Calculated properties

La2GaAl2Ge (P-6m2)
functional: HISS+SOC
electronic density of states near the Fermi level (within about 0.2 eV): 0.353 states/eV per atom
Voigt–Reuss–Hill shear modulus: 63.10 GPa
isotropic Young's modulus in the Voigt–Reuss–Hill (VRH) scheme: 148.6 GPa
C$_{11}$: 178.9 GPa
C$_{12}$: 42.90 GPa
C$_{13}$: 38.81 GPa

tetragonal Al$_2$GaP$_3$ (I$\bar{4}$m2), ε$_{biax}$ = +2% in the (001) plane, all other strains zero
functional: HSE06 hybrid DFT
calculated energy band gap: 2.25 eV

rhombohedral ordered Mg$_{0.5}$Cd$_{0.5}$O (R$\bar{3}$m)
functional: LDA+U
lowest zone-center optical phonon frequency (negative if imaginary): 162.5 cm^-1
⟨ε$_∞$⟩: 4.577
n$_∞$ (orientational average): 2.139
refractive index difference n$_e$ − n$_o$: 0.047

rhombohedral ordered Sn$_{0.3}$Ge$_{0.7}$ (R3m)
functional: r2SCAN meta-GGA
formation energy from the elements: 0.09 eV per atom